At the hybrid DFT (HSE06) level, F occupying the oxygen site in amorphous 5:1:6 In-Ga-Zn oxide (O site with Ga–O = 1.90 Å, Zn–O = 1.97, 2.12 Å and In–O = 2.11 Å before defect formation) (remark: a learned potential made the glass; not checked against measurements; one site in one model; includes a lasting rearrangement of the glass) shows a charge-state transition level (-1/+1) under the CBM of -1.22 eV. At the PBEsol on rescaled r2SCAN geometries level, a free-standing 0.75 nm thick (111) film of cubic AlMo3 (space group Pm-3n) (atomic layers: 11, termination: Al on both faces) shows a density of states at the Fermi level of 0.821 states/(eV atom). At the DFT (r2SCAN) level, O_i in an amorphous-SiO2 stack bounded by Ru(0001) electrodes, with 1.1 more O atoms per nm² (1.2 Å from the outermost atomic plane of the electrode at interface 1, 10.5×10¹³ cm⁻²) (remark: one site in one model; only metastable here) shows a number of electrons transferred from the defect to the electrode (Bader) of -0.90, an atoms-in-molecules (AIM) net charge on the oxygen atom of -0.91 e and a shortest bond distance from the O atom, to a neighboring Ru of 1.98 Å. According to DD-PBE0 on r2SCAN geometries, an added Ru atom in a-HfO2 (in charge state +2, E_F = (E_VBM + E_CBM)/2, averaged over the most favourable site per cell) (remark: not checked against measurements; a learned potential made the glass) has a solution energy with a gas-phase Ru atom as reference of -3.40 eV. At the PBE0-D3(BJ) level, the gas-phase reaction Y(Me-amd)3 + H2O → Y(OH)(Me-amd)2 + HMe-amd (Me-amd: N,N'-dimethylacetamidinato) (remark: not checked against measurements) shows a heat of reaction at 298 K (ΔH, negative if exothermic) of 16.2 kJ/mol and a ΔS of reaction at T = 298 K and p = 1 bar of 31 J/(mol K). At the harmonic transition-state theory on RPBE//rev-vdW-DF2 level, the reaction Ru(C2H5)Cp(CO)2* + O* → Ru(CH3CH)Cp(CO)2* + OH* on Ru(10-11) shows a log10 of the site-normalized forward rate constant in s⁻¹ at unit coverages, 200 °C of -2.9, a log10 of the site-normalized forward rate constant in s⁻¹ at unit coverages, 300 °C of -0.2, a log10 of the site-normalized forward rate constant in s⁻¹ at unit coverages, 400 °C of 1.8 and a lg(k_rev/s⁻¹) at 300 °C, site-normalised, unit coverages of -7.0. At the RPBE level, hexagonal Al2Pt3Sr (space group P6/mmm) (remark: not checked against measurements; the lattice has imaginary phonons at 295 K in one or more functionals) shows a ballistic conductance per unit area across the (0001) plane of 0.725 ×10¹⁵ S/m², a ballistic conductance per unit area across the (10-10) plane of 0.255 ×10¹⁵ S/m², a ballistic conductance per unit area across the (11-20) plane of 0.269 ×10¹⁵ S/m², a ballistic conductance per unit area across the (10-11) plane of 0.613 ×10¹⁵ S/m² and a ballistic conductance per area, mean over all planes of 0.464 ×10¹⁵ S/m². According to r2SCAN+rVV10, an anatase TiO2 supercell of 8 formula units with 2 Ti replaced by Ga and 2 H added interstitially (most favorable arrangement found, P21 symmetry, no external stress, a ≤ b in the ideal anatase frame) (remark: this method missed its lab check) has a polar soft-mode frequency ω_SM along a of 258 cm-1, a soft-mode frequency ω_s in the b direction of 258 cm-1, a frequency of the soft mode polarized along c of 296 cm-1, a soft-mode fraction of the ionic dielectric tensor component ε_ion,aa of 0.15, a soft-mode fraction of the ionic dielectric tensor component ε_ion,bb of 0.15 and a ratio of the soft-mode dielectric strength to the ionic permittivity along c of 0.44.